{"formula": "aqueous HCl etching of the Hf–O bond of Hf(OH)3-OTi(OH)3 (cluster model of doped/mixed HfO2)", "case": "route starting with metal binding of the new group, in 1 M pre-associated etchant with 3 extra explicit solvent waters", "xc": "PBE0-D3(BJ)/SMD//B3LYP-D4", "remark": "this method missed its lab check; the change with temperature is unreliable; the metal has fewer neighbors than in many solids, so may react far more easily than its film; the metal may hold too few waters; ωB97M-V's barriers on metals are below measured ones; forms with a further bridge, which can be much lower, were left out", "log10 of the Eyring rate per bond in s⁻¹ (80 °C, 1 mol/L of preassociated etchant)": 1.6}